According to r2SCAN+rVV10, FeHfZrS5 (P21/m) has a largest local moment of 3.37 Bohr magnetons, a J_s of 0.00 T and an energy advantage of parallel spin alignment over the best alternative arrangement of -93 meV per magnetic atom.
At the DFT (r2SCAN) level, Sc2CoSrS6 (P63/mcm) (remark: the magnetic order is undecided) shows a largest local moment of 1.14 Bohr magnetons and a J_s of 0.00 T.
At the DFT (r2SCAN) level, IrCu2O5 (P-3m1) shows a largest local moment of 0.85 Bohr magnetons, a J_s of 0.00 T, a magnitude of the spin polarisation of the Fermi-level density of states of 0.00 % and an energy advantage of parallel spin alignment over the best alternative arrangement of -129 meV per magnetic atom.
According to r2SCAN+rVV10, diiron arsenide (Pmmn) has a largest local moment of 2.86 Bohr magnetons, a J_s of 1.60 T, a magnitude of the spin polarisation of the Fermi-level density of states of 30 % and an energy advantage of parallel spin alignment over the best alternative arrangement of 15.2 meV per magnetic atom. In experiments on Fe2As (Cu2Sb type, P4/nmm), the ordered moment is 1.28 μB (for Fe, M(I) site).
At the r2SCAN+U level, V3Si2O9H4 (P31m) (remark: the magnetic order is undecided) shows a largest local moment of 2.20 Bohr magnetons, a J_s of 0.00 T and an energy advantage of parallel spin alignment over the best alternative arrangement of -129 meV per magnetic atom.
According to r2SCAN+rVV10, PtMnMgCuSe4 (P-1) has a largest local moment of 4.33 Bohr magnetons, a J_s of 0.00 T, a magnitude of the spin polarisation of the Fermi-level density of states of 0.00 % and an energy advantage of parallel spin alignment over the best alternative arrangement of -33 meV per magnetic atom.
At the DFT (r2SCAN) level, GaMn3Y2 (R-3m) shows a largest local moment of 3.88 Bohr magnetons, a J_s of 0.00 T, a magnitude of the spin polarisation of the Fermi-level density of states of 0.00 % and an energy advantage of parallel spin alignment over the best alternative arrangement of -111 meV per magnetic atom.
At the r2SCAN+rVV10 level, Cu2VS2 (P2/m) shows a largest local moment of 1.66 Bohr magnetons, a J_s of 0.00 T, a magnitude of the spin polarisation of the Fermi-level density of states of 0.00 % and an energy advantage of parallel spin alignment over the best alternative arrangement of -52 meV per magnetic atom.
According to r2SCAN+U, LiBa4MnWTeO12 (P3m1) has a largest local moment of 4.19 Bohr magnetons, a J_s of 0.00 T and an energy advantage of parallel spin alignment over the best alternative arrangement of -9 meV per magnetic atom.
At the hybrid DFT (HSE06) level, Co2AgO4 (P2/c) shows a largest local moment of 1.02 Bohr magnetons, a J_s of 0.00 T and an energy advantage of parallel spin alignment over the best alternative arrangement of -14 meV per magnetic atom.
According to r2SCAN+U, InCu3O6 (Cmmm) has a largest local moment of 0.94 Bohr magnetons, a J_s of 0.00 T and an energy advantage of parallel spin alignment over the best alternative arrangement of -26 meV per magnetic atom.
According to r2SCAN+U, MoMn3O6 (R-3) has a largest local moment of 4.10 Bohr magnetons, a J_s of 0.50 T and an energy advantage of parallel spin alignment over the best alternative arrangement of -7 meV per magnetic atom.
At the r2SCAN+U level, lanthanum orthochromite (Imma) shows a largest local moment of 2.36 Bohr magnetons, a J_s of 0.00 T and an energy advantage of parallel spin alignment over the best alternative arrangement of -68 meV per magnetic atom. In the lab, LaCrO3 (orthorhombic perovskite, Pnma) shows an ordered moment of 2.5 μB (for Cr, neutron diffraction).
At the DFT (r2SCAN) level, LiBa4OsO10B2 (I-42m) shows a largest local moment of 1.32 Bohr magnetons, a J_s of 0.00 T and an energy advantage of parallel spin alignment over the best alternative arrangement of -16 meV per magnetic atom.
At the r2SCAN+U+rVV10 level, Cu2CoSbO5 (P-1) shows a largest local moment of 2.51 Bohr magnetons, a J_s of 0.00 T and an energy advantage of parallel spin alignment over the best alternative arrangement of -22 meV per magnetic atom.
According to r2SCAN+U, Cu9Ta10F60 (I4/m) (remark: the magnetic order is undecided) has a largest local moment of 0.83 Bohr magnetons, a J_s of 0.01 T and an energy advantage of parallel spin alignment over the best alternative arrangement of 0.0 meV per magnetic atom.